Calculated properties

Crystal & Space group & Theory & Average volume per atom [Å^3/atom] \\
\hline
RbBaAs3 & C2/m & r2SCAN+rVV10 & 33.1 \\
ScPd2ZnGa2 & #164 & DFT (r2SCAN) & 16.0 \\